First-principles data

Formula; Symmetry; Functional; Result
Y2NiSn3; Cm; DFT-r2SCAN; "interband ε2 (3 eV) 15; interband ε2 (5 eV) 8.7"
RbPuI4; C2/m; r²SCAN+rVV10; "nearest neighbours (Pu–I) 3.05 Å; nearest neighbours (Rb–I) 3.64 Å"
α-KHF2; I4/mcm; DFT-r2SCAN; "electron mass (in the ab plane) 0.58 m_e; electron mass (along c) 0.58 m_e"
Sc5Pt4Al; P4/mmm; DFT-r2SCAN; "mean Bader basin volume (Sc) 10.5 Å³; mean Bader basin volume (Pt) 26.0 Å³; mean Bader basin volume (Al) 24.1 Å³"
CaPd15Bi4; P4/mmm; DFT-r2SCAN; "unscreened plasma energy of free electrons 2.76 eV; least unscreened plasma energy over polarisations 1.84 eV; plasmonic quality −ε1/ε2 at 633 nm 0.18; sunlight absorbed by an opaque piece 38 %; daylight through a 10 nm film 16 %; width of hyperbolic range 0.00 eV"
Rb2UPuO6; Fm-3m; DFT-r2SCAN; "electron density of states mass 4.2 m_e; effective density of conduction states at 300 K 2.2e+20 per cm³; distance to the next conduction band of its spin 0.02 eV; distance to the conduction bottom of the other spin 0.10 eV; hole mass 5.0 m_e; hole density of states mass 5.3 m_e"
La3Fe2Si7; Cmmm; DFT-r2SCAN; "mean Bader charge (La) 1.41 e; mean Bader charge (Fe) -0.43 e; mean Bader charge (Si) -0.48 e"
Ta6CoAs2; P-62m; DFT-r2SCAN; "colour CIELAB (L*) 78; colour CIELAB (a*) -1; colour CIELAB (b*) 3; colour CIELAB (C*) 3"